DFT results

GaAl4Sb5 [Imm2] | r2SCAN | hole polaron binding energy (Fröhlich model) 4 meV | electron Fröhlich polaron binding energy 3 meV